Computed values

When cubic Ge (Fd3̄m) (in shear on (001) along [100], other stresses relaxed) is calculated with r2SCAN meta-GGA, the ΔV/V0 at shear strain γ = 21% is 0.6 %, the ΔV/V0 at shear strain γ = 23.6% is 0.4 %, the ΔV/V0 at shear strain γ = 24.5% is 0.2 %, the ΔV/V0 at shear strain γ = 26.2% is -0.1 % and the ΔV/V0 at shear strain γ = 28% is -0.5 %.

We ran PBEsol ΔSCF on r²SCAN+rVV10 geometries on an I atom (bonded to 3 Cu of the surface) of adsorbed atomic I on uncovered (111) face of copper (coverage 1.14 per nm²) (remark: its lab check passed, but had no case like this) and found that its EB(I 3d5/2) (EF = 0, calibrated to one experimental line) is 619.45 eV.

We ran BEEF-vdW on rescaled rev-vdW-DF2 geometries on Ni in place of one Ti atom 1.0 Å below the Si-terminated C54-TiSi2(111) surface (axes a < b < c) (remark: the same calculation in rev-vdW-DF2 missed its lab check on pure metals; the clean surface is partly reconstructed) and found that its substitution energy relative to bulk Ti and ferromagnetic bulk Ni is 0.78 eV and its solute segregation energy (zero at the corresponding site 4.7 Å deep, negative where this site is more stable) is -1.18 eV.

When SiGe (F-43m) with 6.25% of the Si atoms replaced by Tl (1.5×10²¹ cm⁻³) (ordered alloy, periodic array of neutral dopants, at the undoped r2SCAN lattice, no spin-orbit coupling) is calculated with HSE06 on r²SCAN geometries (remark: not checked against measurements), the depth of the Fermi level below the VBM (pristine host, same hole density, compensating jellium) is 0.450 eV.

When interstitial H at the coincidence interface of B20 CoSi(001) with Ti-terminated TiN(111) (one solute atom per 1.15 nm², matched at 6:15 surface cells, rotated by 0°, TiN strained by 1.5% and -2.4%) is calculated with DFT (PBEsol) (remark: the same calculation in r2SCAN missed its lab check; an idealized interface, with no sites tried inside the TiN; the interface was relaxed in a higher electronic state; the conductor would break within itself first), the Rice-Wang change in work of separation per solute atom, solute on the TiN fracture surface (negative if embrittling) is -1.06 eV.

When HfCl4 adsorbed on a full inhibitor layer of butyltrihydroxysilane (bound by Si(nBu)(OH)3 + H* → SiC4H11O2* + H2O; 2.8 per nm²), less one molecule per cell, on a-SiO₂ slab with 4.1 surface OH per nm² (1.45 nm² cell) is calculated with ωB97M-V//r²SCAN+rVV10 (remark: not checked against measurements; one patch of a glass that a learned potential made; the slab has a lower form), the adsorption energy of the intact molecule, negative when bound is -1.77 eV.

When the reaction SiH2Cl2(g) → SiHCl2* + H* (dissociative adsorption) at the two atoms of one dimer (bare Si and bare Si) on Br-terminated Si(001)-(2×1) except at the reaction site (2.36 nm² cell) is calculated with r²SCAN+rVV10 (remark: this method missed its lab check on barriers), the activation barrier relative to the adsorbed state is 0.38 eV, the energy of the transition state above the separated reactants is -0.28 eV, the reverse barrier is 1.95 eV and the overall energy barrier (largest rise from any state to a later one) is 0.38 eV.

We ran ωB97X-D3(BJ) on gaseous LaH3⁻ (doublet, anion of: lanthanum trihydride) and found that its harmonic frequency 1 of 6 (lowest to highest) is 349 cm-1, its harmonic frequency 2 of 6 (lowest to highest) is 434 cm-1, its harmonic frequency 3 of 6 (lowest to highest) is 435 cm-1, its harmonic frequency 4 of 6 (lowest to highest) is 1158 cm-1, its harmonic frequency 5 of 6 (lowest to highest) is 1160 cm-1 and its harmonic frequency 6 of 6 (lowest to highest) is 1218 cm-1.

We ran optB88-vdW//rev-vdW-DF2 on Si(ads) on Al-terminated gamma-TiAl(110) (remark: the same calculation in rev-vdW-DF2 missed its lab check) and found that its E_form using SiH₄ gas and H₂ gas as references is -0.11 eV.

When an MFM capacitor at V = 0 (film: Pca21 Hf₀.₅Zr₀.₅O₂ (111), both electrodes: Ru (0001)) (6 cation planes thick, ordered alloy, hcp Ru strained to fit the film, abrupt single-domain model, polarization counted from cubic fluorite, with 1/2 O added for each outermost cation at its top interface) is calculated with r²SCAN+rVV10 (remark: not checked against measurements), the difference in electron barrier height averaged over both contacts (upward minus downward polarisation) is -0.03 eV, the ΔE (Pup state minus P_down state) is -0.53 J/m² and the top-electrode voltage needed to cancel the built-in energy bias between the two polarities, to first order is 0.78 V.

We ran r²SCAN+rVV10 on the reaction CH3O3S* + H* → MeSO3H at a full inhibitor layer of methanesulfonic acid (bound by MeSO3H + OH* → CH3SO3* + H2O; 4.2 per nm²) on amorphous HfO2 with 6.7 OH per nm² (1.19 nm² cell) (remark: one patch of a glass that a learned potential made) and found that its lower bound on the magnitude of the imaginary vibrational frequency at the transition state is 248 cm-1 and its ZPVE contribution to the activation energy is -0.04 eV.

When a substitutional In impurity complexed with a lattice vacancy in Rh (in the lowest form on its migration path) is calculated with r2SCAN meta-GGA (remark: the same calculation in PBEsol missed its lab check), the minimum principal component of the elastic dipole tensor (positive = expansive) is -1.3 eV, the median of the three elastic dipole tensor eigenvalues (positive when the crystal tends to expand) is 1.3 eV and the highest principal component of the elastic dipole tensor, P_max (positive for expansion of the host) is 2.7 eV.

We ran ωB97M-V//ωB97X-D3(BJ) on the gas-phase dissociation InHMeCl → InMeCl + H (remark: not checked against measurements) and found that its dissociation energy at 0 K is 2.93 eV.

When an added gallium atom in amorphous silicon oxycarbide with 9% C and no H (charge +1, mean over cells) is calculated with r²SCAN+rVV10 on r²SCAN geometries (remark: not checked against measurements; the glass is a bond-switching model), the overall barrier to travel 10 Å from the most stable position is 0.49 eV.

When the gas-phase reaction FeCpCl(CO)2 → FeCl(CO)2 + Cp is calculated with PBE0-D3(BJ), the r_min(Fe–C), leaving ligand, reactant is 2.074 angstrom, the maximum Fe–C bond distance to the dissociating ligand in the undissociated reactant is 2.111 angstrom, the total WMBO to the leaving ligand is 1.36, the total Bader charge of the departing ligand in the reactant complex is -0.12 e and the vertical electronic dissociation energy (unrelaxed fragments) is 411 kJ mol⁻¹.

We ran r²SCAN on r²SCAN+rVV10 geometries on a surface Ti atom (bonded to H and 5 N; 0.1 Å above the adsorbate-free surface's top heavy atom) beside reacted EtCOOH (split into C3H5O2 (on Ti) and H (on Ti)) on bare TiN(100) (coverage 0.86 per nm²) (remark: other products may be lower) and found that its ground-state Bader charge of Ti is 1.89 e and its Bader charge on Ti in the core-hole state, including the charge of the hole is 1.50 e.